Computed values

According to DFT-r2SCAN, Sc3Zr2Zn (No. 123) has a largest sphere-integrated spin magnetic moment of 0.36 Bohr magnetons.
According to r2SCAN+rVV10, GeSeBr (No. 12) has an electron effective mass of 0.47 m₀.
At the r2SCAN+U level, Na2ZnCoF7 (No. 74) shows a DOS effective mass m_d* of the conduction band of 21 m₀, an effective conduction band density of states (300 K) of 2.4e+21 cm^-3, an energy of the next same-spin conduction band above the lowest conduction band of 0.00 eV, a hole mass of 2.6 m₀, a hole DOS effective mass of 3.3 m₀ and a N_v at 300 K of 1.5e+20 cm^-3.
At the r2SCAN + spin-orbit coupling level, Hg3GeO4 (No. 1) shows a valence-band spin splitting of 35 meV, a conduction band spin-splitting energy of 5 meV and a conduction-band spin-splitting coefficient α of 0.18 eV Å.
At the r2SCAN+rVV10 level, MgSnSb (P21/m) shows a total DOS at the Fermi energy calculated with SOC of 0.25 per eV per atom.
According to r2SCAN+rVV10, Cs2PaSe3 (No. 12) has an energy above the convex hull of 0.0 meV atom⁻¹, a cohesive energy (E_coh) of 4.38 eV per atom, a mass per unit volume of 5.55 g/cm^3 and a formation energy per atom including spin-orbit coupling of -1.622 eV per atom.
At the r2SCAN+rVV10 level, C10H12N4O2SZn (P-1) shows a computed band gap E_g of 2.18 eV.
According to DFT-r2SCAN, Ni3Sb5Te (P2/m) has a mean Bader charge on nickel atoms of -0.22 e, a mean Bader charge on antimony atoms of 0.17 e and a mean Bader charge on tellurium atoms of -0.16 e.
According to DFT-r2SCAN, Pd5Au4Al4 (No. 87) has a mean Bader charge on palladium atoms of -0.84 e, a mean Bader charge on gold atoms of -0.92 e and a mean Bader charge on aluminum atoms of 1.97 e.
According to r2SCAN+rVV10, Ge3SeS2 (No. 11) has a ratio of bulk modulus to shear modulus of 1.46, a longitudinal sound velocity v_L of 3.55 km/s, a shear sound velocity of 2.13 km/s, a Debye velocity of 2.35 km/s, a Debye temperature of 251 K and a κ_L,min of 0.56 W/mK.
According to DFT-r2SCAN, KNd(SO4)2 (No. 2) has an electron effective mass of 5.20 m₀.
According to DFT-r2SCAN, Ca3MgIn3 (No. 12) has a heat of formation of -0.47 eV per atom.